formula, symmetry, system, functional, result
KRhUS3, Cmcm, -, r²SCAN, electronic DOS at the Fermi energy 0.34 per eV per atom
orthorhombic Tl3VSe2S2, Fmm2, -, r2SCAN+rVV10, calculated band gap 1.53 eV
tetragonal Li2BeSiTe4, I-4, -, r2SCAN+rVV10, n-type DOS effective mass 0.61 mₑ; effective density of states in the conduction band at 300 K 1.2e+19 per cm³; E_CB2 − E_CB1 0.95 eV; mh* 0.53 mₑ; mh* (DOS) 0.49 mₑ; VB effective density of states at 300 K 8.6e+18 per cm³
Pt3Sn4, R-3m, -, r²SCAN, reflectance trough wavelength 530 nm; dip reflectivity R_dip 52 %
tetragonal Rh4Pt5, I4/mmm, -, r²SCAN, average volume per atom 14.7 Å^3/atom
tetragonal Au5SnGe, P4/mmm, 119Sn Mössbauer spectrum, r²SCAN, isomeric shift of Sn referred to CaSnO3 or SnO2 2.46 mm/s; Sn quadrupole splitting 0.43 mm/s; EFG tensor eigenvalue Vzz for Sn -5.14 ×10²¹ V/m²; quadrupole asymmetry parameter for tin 0.00
delafossite AgScO2, -, -, r²SCAN, me* 0.63 mₑ
orthorhombic FeCoGaAl, Pmmm, -, r²SCAN, Im ε_inter at ħω = 3 eV 12; Im ε_inter at ħω = 5 eV 9.2
rhombohedral Mg3Ni3PtO8, R-3m, -, r2SCAN+U, formation energy per atom -1.86 eV/atom
C2H6O6P2Pu, P21/c, -, r2SCAN+rVV10, electron effective mass along [001] 33 mₑ
orthorhombic KSiF5, Imm2, -, r²SCAN, EFG tensor eigenvalue Vzz for K -1.71 ×10²¹ V/m²; quadrupole asymmetry parameter for potassium 0.76; absolute value of eQV_zz/h at the potassium nucleus 2.49 MHz; K NQR frequency ν_NQR (highest line) 1.36 MHz; EFG tensor eigenvalue Vzz for Si 2.10 ×10²¹ V/m²; quadrupole asymmetry parameter for silicon 0.05
La6InSn2, P-62m, -, r²SCAN, μ_0M_s 0.19 T; spin polarisation P(EF) 97 %
monoclinic Pd4Pt3Cu, C2/m, -, r²SCAN, site-projected magnetic moment of Cu 0.05 Bohr magnetons
V3MnAl2, P4mm, -, r²SCAN, optical reflectivity R at 450 nm 52 %; optical reflectivity R at 550 nm 53 %; optical reflectivity R at 633 nm 54 %; optical reflectivity R at 650 nm 54 %
orthorhombic Y2Mg3Ag9, C222, -, r²SCAN, "abs. cross section per particle volume (small sphere in water, 400–700 nm) 27 μm²/μm³; abs. cross section per particle volume (small sphere in water, 700–1350 nm) 3.1 μm²/μm³"
tetragonal Pd12Ag3Ge, P4/mmm, -, r²SCAN, number of electrons in occupied 4d states per Pd atom 9.3; centre of gravity of the occupied Pd 4d states with respect to the Fermi energy -2.40 eV; number of electrons in occupied 4d states per Ag atom 9.8; centre of gravity of the occupied Ag 4d states with respect to the Fermi energy -4.26 eV; number of electrons in occupied 4s states per Ge atom 1.5; centre of gravity of the occupied Ge 4s states with respect to the Fermi energy -8.92 eV
HfZr2FeCu2Al3, Amm2, -, r²SCAN, size of the spin moment per zirconium atom with spin-orbit interaction included 0.16 Bohr magnetons; size of the spin moment per iron atom with spin-orbit interaction included 1.69 Bohr magnetons
cubic Li6ZnI8, Fm-3m, -, r2SCAN shifted to the HSE06 gap + SOC, refractive index in the long-wavelength limit 2.06; optical dielectric constant 4.25; optical constant n at 589 nm 2.13; reciprocal dispersive power 19; direct-transition absorption onset at α = 1 × 10⁴ cm⁻¹ 2.95 eV; calculated optical absorption onset relative to Eg 0.15 eV
tetragonal Ti4NbPd3, P4/mmm, -, r²SCAN, number of electrons in occupied 3d states per Ti atom 2.8; centre of gravity of the occupied Ti 3d states with respect to the Fermi energy -1.75 eV; number of electrons in occupied 4d states per Nb atom 4.5; centre of gravity of the occupied Nb 4d states with respect to the Fermi energy -1.47 eV; number of electrons in occupied 4d states per Pd atom 9.2; centre of gravity of the occupied Pd 4d states with respect to the Fermi energy -3.99 eV
trigonal PtTi2Te6, P-31m, -, r2SCAN+rVV10, Im ε_inter at ħω = 0.5 eV 29; Im ε_inter at ħω = 0.75 eV 20; Im ε_inter at ħω = 1 eV 15; Im ε_inter at ħω = 1.25 eV 16; Im ε_inter at ħω = 1.5 eV 12; Im ε_inter at ħω = 2 eV 11
rhombohedral La2RhSe, R-3m, -, r2SCAN+rVV10, average Bader volume per La atom 22.8 Å3; average Bader volume per Rh atom 30.7 Å3; average Bader volume per Se atom 33.3 Å3
rhombohedral Ca4Sn3GeN8, R-3m, -, r²SCAN, number of electrons in occupied 4p states per Ge atom 1.3; band center ε_4p − E_VBM of occupied Ge states -3.43 eV; number of electrons in occupied 2p states per N atom 4.5; band center ε_2p − E_VBM of occupied N states -2.00 eV
rhombohedral Li2TlBiCl6, R-3, -, r2SCAN shifted to the HSE06 gap + SOC, refractive index in the long-wavelength limit 1.93; optical dielectric constant 3.71; optical constant n at 589 nm 2.02; double refraction at long wavelengths 0.010; birefringence Δn at 589 nm 0.015; reciprocal dispersive power 13
trigonal CoAuSb2, P-3m1, 121Sb Mössbauer spectrum, r²SCAN, "δIS (Sb, rel. to InSb) -0.35 mm/s; eQV_zz(Sb) -4.29 mm/s; EFG tensor eigenvalue Vzz for Sb 9.78 ×10²¹ V/m²; quadrupole asymmetry parameter for antimony 0.00"